Simulation summary

a free-standing (111) film of 6 cation layers cut from monoclinic (P21/c) ZrO2 (bare, doped with 1 Al for Zr and 1 interstitial H per 49 Å² cell, dopants in the second cation layer) was studied in r²SCAN+rVV10 (remark: not checked against measurements; the k-mesh can miss a band edge), where its ionization potential (IP) at the face nearest the dopants equals 7.13 eV, its ionization energy (IE) on the side opposite the dopants equals 6.90 eV, its electron affinity of the surface near the dopants equals 3.10 eV, its χ (surface far from the dopants) equals 2.86 eV and its theoretical energy band gap (counting any surface states) equals 4.04 eV.
a free-standing (110) film of 2 cation layers cut from α-PbO2-type (Pbcn) GeO2 (indexed on a 4.3 × 5.3 × 4.8 Å cell, bare) was studied in r²SCAN+rVV10 (remark: the same calculation in HSE06 missed its lab check; the k-mesh can miss a band edge), where its IE from the bulk valence band edge (two-face mean) equals 8.32 eV.
an unsupported ultrathin film of rutile-phase TiO2 (P42/mnm) consisting of 6 cation planes parallel to (110) (2×1 cell, bare, doped with 1 Zr for Ti per 38 Å² cell, dopants in the outermost cation layer) was studied in r²SCAN+rVV10 (remark: not checked against measurements; the k-mesh can miss a band edge), where its ionization potential (IP) at the face nearest the dopants equals 7.32 eV, its ionization energy (IE) on the side opposite the dopants equals 7.65 eV, its electron affinity of the surface near the dopants equals 5.01 eV, its χ (surface far from the dopants) equals 5.33 eV and its theoretical energy band gap (counting any surface states) equals 2.31 eV.
Within one-shot HSE06 on r²SCAN+rVV10 orbitals and geometries, an M-phase (P21/c) ZrO2 (-111) film with 6 layers of metal ions and vacuum on both sides (bare, doped with 1 Ba for Zr and 1 O vacancy per 44 Å² cell, dopants in the middle layers) (remark: not checked against measurements; the k-mesh can miss a band edge) is found to have an E_vac − E_VBM at the surface with the higher E_vac of 7.62 eV, a lower of the two faces' vacuum levels minus the valence band edge energy of 7.37 eV, an E_vac − E_CBM at the surface with the higher vacuum level of 2.74 eV, an electron affinity E_ea of the termination with the lower vacuum energy of 2.49 eV and a theoretical energy band gap (counting any surface states) of 4.88 eV.
the 4-cation-layer brookite TiO2(210) slab in vacuum (indexed on a 9.2 × 5.4 × 5.1 Å cell, with 4 H2O taken up on each face per 73 Å² cell) was studied in r²SCAN+rVV10 (remark: the same calculation in HSE06 missed its lab check; sensitive to the arrangement of H; the k-mesh can miss a band edge), where its depth of the bulk valence band maximum below the higher of the two surface vacuum levels equals 7.38 eV and its IP (bulk VBM, lower-vacuum-level side) equals 7.00 eV.
a Pca2_1 Hf0.5Zr0.5O2 (010) slab in vacuum (6 cation layers) (polar axis c, Hf and Zr in alternate planes, with 3 H2O taken up on each face per 27 Å² cell) was studied in one-shot HSE06 on r²SCAN+rVV10 orbitals and geometries (remark: this method missed its lab check; some molecules are loosely bound and turn easily; sensitive to the arrangement of H; the k-mesh can miss a band edge), where its depth of the bulk valence band maximum below the higher of the two surface vacuum levels equals 7.16 eV and its IP (bulk VBM, lower-vacuum-level side) equals 7.10 eV.
a free-standing (111) film of 6 cation layers cut from polar orthorhombic (Pca21) HfO2 (polar axis c, 1×2 cell, with 2 × (OH⁻ added on the positive face and H⁺ added on the negative face), doped with 2 Al for Hf and 1 O vacancy per 90 Å² cell, dopants in the outermost cation layer at the polarization's positive face) was studied in r²SCAN+rVV10 (remark: not checked against measurements; includes a lasting rearrangement of the host; sensitive to the arrangement of H; the k-mesh can miss a band edge), where its ionization energy at the positive polar face equals 6.77 eV, its ionization energy (IE) at the face with negative polarization charge equals 6.20 eV, its E_vac − E_CBM at the positive polar face equals 2.26 eV, its electron affinity (EA) on the face with negative polarisation charge equals 1.69 eV and its theoretical energy band gap (counting any surface states) equals 4.51 eV.
Within one-shot HSE06 on r²SCAN+rVV10 orbitals and geometries, an M-phase (P21/c) ZrO2 (001) film with 6 layers of metal ions and vacuum on both sides (2×1 cell, bare, doped with 1 Zn for Zr and 1 O vacancy per 54 Å² cell, dopants in the outermost cation layer) (remark: not checked against measurements; the k-mesh can miss a band edge) is found to have an ionization potential (IP) at the face nearest the dopants of 8.02 eV, an ionization energy (IE) on the side opposite the dopants of 8.60 eV, an electron affinity of the surface near the dopants of 2.76 eV, a χ (surface far from the dopants) of 3.34 eV and a theoretical energy band gap (counting any surface states) of 5.26 eV.
an M-phase (P21/c) Hf0.5Zr0.5O2 (001) film with 6 layers of metal ions and vacuum on both sides (Hf and Zr in alternate planes, 2×1 cell, bare, doped with 2 Dy for Hf and 1 O vacancy per 53 Å² cell, dopants in the middle layers) was studied in r²SCAN+rVV10 (remark: not checked against measurements; the k-mesh can miss a band edge; 4f levels left out), where its ionization energy of the face with the higher pre-doping vacuum level equals 7.20 eV, its ionization potential, face with the lower vacuum level before doping equals 7.36 eV, its E_A at the face with the higher vacuum level prior to doping equals 3.93 eV, its EA, face with the lower undoped vacuum level equals 4.08 eV and its theoretical energy band gap (counting any surface states) equals 3.27 eV.
Within one-shot HSE06 on r²SCAN+rVV10 orbitals and geometries, an M-phase (P21/c) HfO2 (001) film with 6 layers of metal ions and vacuum on both sides (2×1 cell, bare, doped with 2 Dy for Hf and 1 O vacancy per 53 Å² cell, dopants in the outermost cation layer) (remark: not checked against measurements; the k-mesh can miss a band edge; 4f levels left out) is found to have an ionization potential (IP) at the face nearest the dopants of 7.46 eV, an ionization energy (IE) on the side opposite the dopants of 8.10 eV, an electron affinity of the surface near the dopants of 2.43 eV, a χ (surface far from the dopants) of 3.08 eV and a theoretical energy band gap (counting any surface states) of 5.02 eV.
Within r²SCAN+rVV10, a free-standing (111) film of 5 cation layers cut from polar orthorhombic (Pca21) ZrO2 (polar axis c, with 4 H2O taken up on each face per 46 Å² cell) (remark: the same calculation in HSE06 missed its lab check; some molecules are loosely bound and turn easily; sensitive to the arrangement of H; the k-mesh can miss a band edge) is found to have an IE from the bulk valence band edge (P⁻ face) of 6.43 eV.
Within one-shot HSE06 on r²SCAN+rVV10 orbitals and geometries, a freestanding (112)-oriented tetragonal HfO2 (P42/nmc) thin film with a thickness of 8 cation layers (indexed on a 3.6 × 3.6 × 5.2 Å cell, with 1 × (3 O replaced by 2 N) on each face per 36 Å² cell) (remark: this method missed its lab check; it may have no barrier to the lower form; only metastable; the k-mesh can miss a band edge) is found to have an IE from the bulk valence band edge (two-face mean) of 7.03 eV.